{"compound": "La5Fe3Al2", "space_group": "I213", "method": "r²SCAN", "volume [Å³ per atom]": 24.8}
{"compound": "monoclinic Al3Pd", "space_group": "P2_1/m", "method": "r²SCAN", "bulk modulus [GPa]": 113}
{"compound": "tetragonal Cs4HTeCl", "space_group": "I4mm", "method": "r²SCAN+rVV10", "electron density of states mass [m_e]": 0.46, "effective density of conduction states at 300 K [per cm³]": 7.8e+18, "distance to the next conduction band [eV]": 0.58, "hole mass [m_e]": 2.3, "hole density of states mass [m_e]": 4.9, "effective density of valence states at 300 K [per cm³]": 2.7e+20}
{"compound": "tetragonal Sn2PdRhSr", "space_group": "P4/nmm", "method": "r²SCAN", "interband ε2 (0.5 eV)": 77, "interband ε2 (0.75 eV)": 57, "interband ε2 (1 eV)": 38, "interband ε2 (1.25 eV)": 21, "interband ε2 (1.5 eV)": 13, "interband ε2 (2 eV)": 9.6}